Simulation summary

When 1T-PdTe2 (at 1.5 GPa) is calculated with rSCAN (remark: doubtful), the mean Fermi velocity is 6.380 10⁵ m/s.

When rocksalt CNb is calculated with LDA (remark: doubtful), the mean Fermi velocity is 8.156 10⁵ m/s.

When BN2Ni in P-6m2 is calculated with r2SCAN (remark: doubtful), the mean Fermi velocity is 3.809 10⁵ m/s.

When B2Ho in P6/mmm (-1% biaxial strain in the (0001) plane) is calculated with PBE, the mean Fermi velocity is 2.581 10⁵ m/s, the largest spin moment on one atom is 3.774 μB, the energy relative to the unstrained cell is 2.796 meV/atom and the mean in-plane stress, positive in tension is -3.731 GPa.

We ran PBEsol on FeCoPdNi in Pmmm and found that its mean Fermi velocity is 3.414 10⁵ m/s, its spin polarisation near the Fermi level is -61.64 % and its largest spin moment on one atom is 2.898 μB.

We ran PBEsol on BaSi in Cmcm (+3% biaxial strain in the (001) plane) (remark: doubtful) and found that its mean Fermi velocity is 3.050 10⁵ m/s.

When Pt3Ag in Cmmm (-1.5% uniaxial strain along [001]) is calculated with PBE (remark: doubtful), the mean Fermi velocity is 4.713 10⁵ m/s.

We ran LDA on β-MgPd3 (remark: doubtful) and found that its mean Fermi velocity is 3.450 10⁵ m/s.

When B2 AlSb is calculated with LDA (remark: doubtful), the mean Fermi velocity is 13.20 10⁵ m/s.

When AlNb in P4/mmm (on the lattice of AlMn) is calculated with LDA (remark: doubtful), the mean Fermi velocity is 6.954 10⁵ m/s.

We ran LAK on Zn2CdPb in F-43m and found that its mean Fermi velocity is 9.472 10⁵ m/s.

When face-centered cubic Nb is calculated with TPSS, the mean Fermi velocity is 4.936 10⁵ m/s.

When α-Co in P6_3/mmc is calculated with r2SCAN (remark: doubtful), the mean Fermi velocity is 3.734 10⁵ m/s.

We ran LDA on MgIn3 in P4/mmm (started as Cmmm) (remark: doubtful) and found that its mean Fermi velocity is 9.608 10⁵ m/s.

We ran LDA on CdHgTe2 in P-6m2 (at 0.5 GPa) and found that its mean Fermi velocity is 4.142 10⁵ m/s.

We ran PBE on CdHgSeTe in P4/mmm (remark: doubtful) and found that its mean Fermi velocity is 6.856 10⁵ m/s.